First-principles data

AlAu3BaGa in Cmcm
functional: r2SCAN
CIE L*: 80
a*: 1
CIELAB b* (+ yellow, − blue): 1
C*: 1